monoclinic ordered AgIn$_{0.5}$Ga$_{0.5}$SeTe(100) slab [C2, No. 5], thickness t = 12.5 Å / HSE06 hybrid DFT / surface energy: 0.51 J/m²
orthorhombic TaNbWSi$_{6}$(010) slab [Fmm2, No. 42], thickness t = 8.0 Å / PET-OMat-S (machine-learned potential) / surface energy: 1.99 J/m²
orthorhombic PdZn$_{5}$(110) slab [Amm2, No. 38], thickness t = 4.6 Å / r2SCAN meta-GGA / surface energy: 0.92 J/m²
orthorhombic Rh$_{2}$Sn(110) slab [Pnma, No. 62], thickness t = 8.4 Å / HSE12 (remark: doubtful: it includes the strain energy of another functional's geometry) / surface energy: 1.85 J/m²
monoclinic Rb$_{2}$TiBr$_{4}$I$_{2}$(110) slab [C2/m, No. 12], thickness t = 12.4 Å / DFT (PBEsol) / surface energy: 0.06 J/m²
tetragonal HfWO$_{4}$(100) slab [I4$_{1}$md, No. 109], thickness t = 10.2 Å / PET-OMat-S (machine-learned potential) / surface energy: 1.05 J/m²
NiAs-type IrSn(110) slab [P6$_{3}$/mmc, No. 194], thickness t = 10.4 Å / r²SCAN+rVV10 (remark: doubtful: it includes the strain energy of another functional's geometry) / surface energy: 1.57 J/m²
tetragonal La$_{4}$Cu$_{2}$O(100) slab [I4/mmm, No. 139], thickness t = 7.4 Å / HISS (remark: doubtful: it includes the strain energy of another functional's geometry) / surface energy: 0.91 J/m²
tetragonal Ca$_{3}$Ag$_{2}$Zn(101) slab [P4/mmm, No. 123], thickness t = 13.8 Å / r²SCAN+SOC (remark: doubtful: it includes the strain energy of another functional's geometry) / surface energy: 0.82 J/m²
GaAl4N2As3 [R3m], (11-20) surface, 7.3 Å film / HISS (remark: doubtful: it includes the strain energy of another functional's geometry) / surface energy: 0.04 J/m²
tetragonal Sc$_{5}$SiS$_{4}$(110) slab [I4/m, No. 87], thickness t = 17.5 Å / MS-B86bl (remark: doubtful: it includes the strain energy of another functional's geometry) / surface energy: 0.73 J/m²
orthorhombic Hf$_{2}$IrSi$_{2}$(100) slab [Immm, No. 71], thickness t = 7.5 Å / r²SCAN+SOC (remark: doubtful: it includes the strain energy of another functional's geometry) / surface energy: 2.64 J/m²
Ca2SnTe3 [P-3m1], (11-20) surface, 8.9 Å film / DFT-LDA (remark: doubtful: it includes the strain energy of another functional's geometry) / surface energy: 0.59 J/m²
Ti4CrGa3 [I4/mmm], (100) surface, 10.7 Å film / r2SCAN meta-GGA / surface energy: 1.87 J/m²
tetragonal Ti$_{5}$In$_{2}$Sb(100) slab [I4/mmm, No. 139], thickness t = 6.2 Å / r2SCAN meta-GGA / surface energy: 1.47 J/m²
monoclinic NiAu$_{5}$(100) slab [C2/m, No. 12], thickness t = 17.5 Å / PET-OMat-S (machine-learned potential) / surface energy: 0.81 J/m²